Relaxed structures from a DFT study of the aqueous equilibrium [Ag(CH2N5)(H2O)] ⇌ [Ag(CH2N5)(OH)]⁻ + H⁺; ligand, in any protonation state: 5-aminotetrazolate

They can include metastable forms and fragments. Learned potentials proposed many of the starting structures.

A dissolved species (1 Ag, 1 C, 3 H, 5 N and 1 O atoms, charge -1, singlet), relaxed in B3LYP-D4 in a continuum of water:
11
pbc="F F F"
Ag -0.002 0.676 1.767
N 0.422 0.618 -1.723
C 0.175 -0.578 -1.098
N 0.027 -0.733 0.231
N -0.129 -2.064 0.432
N -0.074 -2.662 -0.716
N 0.116 -1.766 -1.709
H 0.197 0.636 -2.715
H 0.098 1.445 -1.226
O 0.041 2.07 3.299
H -0.87 2.359 3.458

A dissolved species (1 Ag, 1 C, 3 H, 5 N and 1 O atoms, charge -1, singlet), relaxed in B3LYP-D4 in a continuum of water:
11
pbc="F F F"
Ag 1.488 0.525 1.016
N -0.346 -1.248 -1.397
C -0.971 -0.191 -0.784
N -0.397 0.614 0.129
N -1.323 1.558 0.424
N -2.386 1.323 -0.279
N -2.21 0.232 -1.055
H 0.429 -1.656 -0.879
H -0.972 -1.943 -1.795
O 3.391 0.435 1.829
H 3.297 0.353 2.79

A dissolved species (1 Ag, 1 C, 3 H, 5 N and 1 O atoms, charge -1, singlet), relaxed in B3LYP-D4 in a continuum of water:
11
pbc="F F F"
Ag -0.158 2.317 -1.114
N -0.235 -2.739 0.823
C -0.075 -1.371 0.772
N -0.239 -0.632 -0.331
N -0.052 0.627 0.106
N 0.208 0.648 1.389
N 0.201 -0.605 1.846
H -0.086 -3.217 -0.063
H 0.249 -3.191 1.595
O -0.341 3.991 -2.317
H 0.528 4.172 -2.704

A dissolved species with 12 outer waters (1 Ag, 1 C, 27 H, 5 N and 13 O atoms, charge -1, singlet), relaxed in B3LYP-D4 in a continuum of water:
47
pbc="F F F"
Ag 0.842 1.2 0.749
N 0.813 0.863 -2.789
C 0.191 -0.092 -2.051
N 0.115 -0.119 -0.704
N -0.55 -1.251 -0.394
N -0.852 -1.872 -1.485
N -0.407 -1.187 -2.548
H 0.547 0.895 -3.777
H 0.959 1.773 -2.342
O 1.632 2.497 2.188
H 0.878 2.774 2.747
O 3.007 0.824 3.653
H 2.484 1.506 3.115
H 2.872 1.071 4.58
O 1.879 -1.61 3.049
H 0.933 -1.479 2.815
H 2.237 -0.715 3.271
O -0.701 -1.924 -5.184
H -0.577 -1.711 -4.218
H -1.572 -2.379 -5.208
O -2.14 0.964 2.798
H -1.686 0.095 2.668
H -2.948 0.758 3.29
O -0.679 3.047 3.818
H -0.453 2.844 4.738
H -1.207 2.27 3.509
O 1.111 3.636 -1.688
H 0.197 3.9 -1.51
H 1.612 3.904 -0.876
O 1.994 -3.218 5.261
H 1.941 -2.613 4.478
H 1.607 -2.71 5.989
O 2.534 4.326 0.555
H 2.179 3.672 1.243
H 2.297 5.205 0.886
O -0.83 -1.415 2.336
H -1.311 -2.197 2.645
H -0.803 -1.485 1.342
O -2.565 -3.938 -2.213
H -1.926 -3.255 -1.877
H -2.1 -4.784 -2.129
O -3.091 -3.375 -4.864
H -2.94 -3.583 -3.908
H -3.909 -2.856 -4.88
O -0.167 0.724 -5.705
H -0.987 1.235 -5.757
H -0.46 -0.217 -5.616

A dissolved species with 12 outer waters (1 Ag, 1 C, 27 H, 5 N and 13 O atoms, charge -1, singlet), relaxed in B3LYP-D4 in a continuum of water:
47
pbc="F F F"
Ag 0.66 1.539 -1.805
N 1.889 -2.741 1.217
C 1.602 -1.427 0.909
N 1.6 -0.921 -0.329
N 1.168 0.338 -0.166
N 0.925 0.584 1.09
N 1.191 -0.508 1.801
H 2.603 -3.158 0.622
H 2.052 -2.914 2.216
O 0.066 2.538 -3.541
H 0.006 1.802 -4.178
O -1.897 -0.392 4.852
H -2.393 -1.195 4.634
H -2.186 0.277 4.18
O 1.075 -1.859 -2.957
H 0.438 -2.588 -2.772
H 1.337 -1.541 -2.06
O -0.531 -4.047 0.441
H -0.545 -4.951 0.791
H 0.326 -3.664 0.755
O 0.852 -0.754 4.541
H -0.118 -0.667 4.684
H 0.97 -0.602 3.566
O 1.788 4.448 -4.135
H 1.128 3.713 -3.947
H 1.354 5.01 -4.793
O -2.176 3.528 -2.646
H -2.435 4.272 -3.21
H -1.343 3.14 -3.073
O -2.693 1.527 3.051
H -3.219 1.147 2.332
H -1.944 2.002 2.599
O -0.591 2.795 1.916
H -0.005 2.054 1.624
H -0.781 3.315 1.101
O -1.081 4.396 -0.298
H -1.494 4.087 -1.146
H -0.246 4.807 -0.567
O 0.059 -0.126 -4.87
H 0.399 -0.713 -4.15
H -0.873 -0.373 -4.965
O -0.713 -3.893 -2.299
H -0.427 -4.746 -2.66
H -0.637 -3.994 -1.317
O 1.989 -3.228 4.196
H 1.513 -2.387 4.414
H 1.339 -3.929 4.353

A dissolved species with 12 outer waters (1 Ag, 1 C, 29 H, 5 N and 14 O atoms, charge -1, singlet), relaxed in B3LYP-D4 in a continuum of water:
50
pbc="F F F"
Ag -0.682 0.798 -1.622
N -1.148 -1.548 0.939
C -0.749 -0.294 1.312
N -0.521 0.725 0.461
N -0.056 1.738 1.216
N -0.007 1.352 2.448
N -0.435 0.083 2.559
H -1.699 -1.602 0.073
H -1.515 -2.131 1.699
O -0.9 0.797 -3.692
O -1.849 -1.613 -4.001
H -0.036 0.971 -4.116
H -2.538 -1.579 -4.682
H -1.467 -0.676 -3.957
O 1.777 2.471 4.258
H 1.358 2.617 5.119
H 1.048 2.147 3.665
O 2.962 -0.462 1.373
H 2.97 -0.285 2.35
H 2.515 0.305 0.983
O 1.497 -2.738 0.813
H 0.581 -2.397 0.702
H 2.031 -1.929 1.008
O 0.66 -1.465 4.621
H 0.174 -0.943 3.932
H 0.779 -2.35 4.213
O 0.877 -3.868 3.191
H 1.389 -4.665 3.394
H 1.205 -3.533 2.313
O 1.503 1.681 -5.06
H 1.004 2.466 -5.394
H 1.697 1.156 -5.85
O -0.052 3.855 -5.785
H -0.918 3.529 -5.424
H -0.193 3.942 -6.74
O -1.868 -3.497 3.126
H -0.918 -3.753 3.171
H -2.313 -4.262 2.731
O -2.281 2.811 -4.6
H -2.926 2.462 -5.234
H -1.793 1.997 -4.236
O 2.982 -0.058 4.082
H 2.207 -0.615 4.343
H 2.655 0.862 4.207
O -2.865 -1.868 -1.468
H -3.572 -1.21 -1.4
H -2.525 -1.777 -2.395
O 0.621 4.212 0.065
H 0.393 3.358 0.51
H 0.941 4.782 0.779
